Simulation summary

When ThP2 (Pnma) is calculated with r2SCAN, the net moment is 0.00 μB per atom.
When Cl1 Cs3 O1 (Pm3̄m) is calculated with r2SCAN, the density is 3.97 g/cm³, the energy above competing phases is 91 meV/atom and the cohesive energy is 2.74 eV/atom.
When Pd1 Pt3 (I4/mmm) is calculated with r2SCAN, the net moment is 0.36 μB per atom.
We ran r2SCAN on Li1 Sc1 Sn1 (P4/nmm) and found that its density is 4.42 g/cm³, its energy above competing phases is 65 meV/atom, its cohesive energy is 3.53 eV/atom and its states at Fermi level is 0.34 per eV per atom.
We ran r2SCAN on ordered Zr₀.₅Ti₀.₅B₂ (P6/mmm) and found that its volume is 9.4 Å³ per atom.
We ran r2SCAN on Fe1 Y1 (R3̄m) and found that its energy of formation is 0.14 eV per atom.
We ran r2SCAN on Co1 Ru7 (P6̄m2) and found that its shear modulus is 175 GPa and its Young's modulus is 442 GPa.
When Mg2 Te3 Zn1 (Cc) is calculated with HSE06, the calculated least direct gap is 2.93 eV.
We ran r2SCAN on the Al1 Fe3 Sc2 (112̄2) surface (P6₃/mmc) and found that its surface energy is 1.86 J/m².
When arsenic pentasulfide (As₂S₅) (Fdd2) is calculated with diffusion Monte Carlo on cohesion (with LDA's fixed nodes), the cohesive energy by diffusion Monte Carlo is 2.92 eV per atom.
We ran HSE06 on Se1 Te2 (P6₃mc) and found that its calculated least direct gap is 0.85 eV.
We ran HSEsol on K2 Si1 Te4 (P2₁/c) and found that its volume is 36.1 Å³ per atom.